DFT results

formula	symmetry	case	functional	remark	result
VNi2Si3	No. 160	-	AM05	-	electronic density of states near the Fermi level (within about 0.4 eV) 0.528 states/eV per atom
Sr3Pd7Si2	No. 12	-	r²SCAN	-	electronic density of states near the Fermi level (within about 0.4 eV) 0.374 states/eV per atom
Pt3Al	No. 140	aluminum-site manganese (Mn(Al)), 1 out of 8	HSE06	doubtful: the cell's symmetry or starting geometry may have kept it from a lower structure	electronic density of states near the Fermi level (within about 0.4 eV) 0.481 states/eV per atom; degree of spin polarisation around E_F 2.83 %
Rh4Cu5	No. 139	neutral copper on the rhodium site (Cu(Rh)), 27-atom supercell	HSE03	-	electronic density of states near the Fermi level (within about 0.4 eV) 0.729 states/eV per atom
ScHf2Zn9	No. 12	-	r2SCAN+SOC	-	electronic density of states near the Fermi level (within about 0.4 eV) 0.577 states/eV per atom
Y2IrNi3	No. 166	neutral nickel vacancy (V(Ni)), 24-atom supercell	r²SCAN	-	electronic density of states near the Fermi level (within about 0.4 eV) 0.790 states/eV per atom
In3Au3PdSn2	P3m1	neutral In vacancy (6-fold site), 36-atom cell	HSE06	-	electronic density of states near the Fermi level (within about 0.4 eV) 0.319 states/eV per atom
InBi2Te4	No. 166	neutral tellurium vacancy (V(Te)) (3-fold site), 28-atom supercell	MS-B86bl	-	electronic density of states near the Fermi level (within about 0.4 eV) 0.330 states/eV per atom